DFT results

PW6B95-D3(BJ)//ωB97X-D3(BJ) predicts that the AlF3···SiF2 reactant complex on the gas-phase insertion pathway to Al(SiF3)F2 (spin singlet) (remark: not checked against measurements) has an enthalpy change from the free reactants at 298 K of -44.7 kJ/mol. LAK on r2SCAN geometries predicts that an O atom (bonded to 2 In, 1 Ga and 1 Zn; to 2 In and 1 Ga without the defect; 3.58 Å from the defect) at interstitial H (charge +1; as a hydroxyl; nearest metals In at 2.6 Å, In at 2.7 Å, Zn at 3.0 Å, Zn at 3.6 Å and Zn at 3.8 Å) in InGaZnO4 in a low-density amorphous state at 4.75 g/cm³ (remark: such values missed their lab check; a learned potential made the glass) has a ¹⁷O C_Q of -3.58 MHz. LAK on r2SCAN geometries gives interstitial H (charge 0; as H on metal; nearest metals Zn at 1.7 Å, In at 2.1 Å, In at 2.5 Å, Zn at 2.9 Å and Zn at 3.0 Å) in amorphous InZnO_x (In/Zn = 1/2) (remark: not checked against measurements; a learned potential made the glass; the structure isn't a minimum in HSE06; this form is never the stable one in HSE06) a root-mean-square width of the entire electron spin resonance spectrum arising from indium, gallium and hydrogen hyperfine interactions of 19.1 mT, a second-moment width √M2 of the full In, Ga and H ESR hyperfine envelope omitting the nucleus with the largest share of M2 of 14.1 mT and a PR_spin (fraction of cell, ≈160 atoms) of 0.058. ωB97M-V//PBE0-D3(BJ) gives the gas-phase reaction dmbd → CH3C(CH2)CCH2 + CH3 (dmbd: 2,3-dimethylbutadiene) a heat of reaction, ΔH, at 298 K of 381.9 kJ/mol. DFT-PBEsol gives wurtzite AlN with Zn on 16.7% of the cation sites and Ti on 16.7% of the cation sites ((0001) film at -1% biaxial strain, one quasi-random Al32Zn8Ti8N48 cell) (remark: not checked against measurements) a κ⊥ (static, perpendicular to c, fixed strain) of 10.43 and an ε33^S (static) of 12.76. transition-state theory with Eckart tunneling on PW6B95-D3(BJ)//ωB97X-D3(BJ) gives the gas-phase reaction MoCl5 + Si(NH2)(OSiH3)3 → Mo(NHSi(OSiH3)3)Cl4 + HCl (second reactant: a molecular model of an amino group on oxide; surface modeled: silicon oxynitride) (remark: not checked against measurements) a common logarithm of the high-pressure limiting rate coefficient in cm³ molecule⁻¹ s⁻¹ at 100 °C of -17.8, a common logarithm of the high-pressure limiting rate coefficient in cm³ molecule⁻¹ s⁻¹ at 200 °C of -17.6, a common logarithm of the high-pressure limiting rate coefficient in cm³ molecule⁻¹ s⁻¹ at 300 °C of -17.5 and a common logarithm of the high-pressure limiting rate coefficient in cm³ molecule⁻¹ s⁻¹ at 400 °C of -17.4. rev-vdW-DF2 predicts that the reaction CH3C(CH2)CH3* → CH3C(CH2)CH2* + H* on Al-terminated RuAl(100) (remark: not checked against measurements) has a ΔEr (each adsorbed species calculated separately) of -0.23 eV. DFT-r2SCAN gives a Ga atom (neighbours O at 1.79, 1.82 and 1.83 Å; nearest metal Ga at 2.87 Å; 2.15 Å from the defect) at an O vacancy holding one H (charge 0; as H on metal; the missing O was bonded to 2 Ga and 1 Zn; nearest metals Zn at 1.6 Å, Ga at 1.9 Å, Ga at 2.2 Å, Zn at 3.3 Å and Zn at 3.6 Å) in amorphous Ga-Zn oxide (Ga:Zn = 2:1) (remark: not checked against measurements; a learned potential made the glass; this method's Ga and In couplings were 30 to 70% too small in two measured radicals; the isotropic part lacks core polarization; this form is never the stable one in HSE06) a ⁶⁹Ga isotropic hyperfine coupling constant of 348 MHz, a ⁶⁹Ga hyperfine tensor principal component with the smallest absolute value of 300 MHz, an intermediate-magnitude ⁶⁹Ga A-tensor principal component of 307 MHz and a ⁶⁹Ga hyperfine principal value (largest in magnitude) of 439 MHz.